1. LiLuPb (P6<sub>3</sub>mc): r2SCAN meta-GGA total magnetic moment per atom 0.00 Bohr magnetons per atom
2. CeRhZn (Pnma): GGA-PBE formation energy -0.66 eV per atom
3. Au<sub>2</sub>P<sub>3</sub> (C2/m): HSE06 hybrid DFT calculated electronic band gap 0.00 eV
4. CrThN2H (P42/mnm): r2SCAN+rVV10 total magnetic moment per atom 0.00 Bohr magnetons per atom
5. CaNi<sub>2</sub>Ge (R-3m): r2SCAN meta-GGA total magnetic moment per atom 0.00 Bohr magnetons per atom
6. Pb<sub>2</sub>HgCrO<sub>6</sub> (P2<sub>1</sub>/m): r2SCAN meta-GGA formation energy -1.39 eV per atom
7. TiTaGeC (P6<sub>3</sub>mc), spin polarisation off: r2SCAN meta-GGA G-modulus 84 GPa, Young's modulus E 221 GPa
8. Cs<sub>2</sub>NaCrCl<sub>6</sub> (Fm-3m): r2SCAN+U V/N 27.5 Å3/atom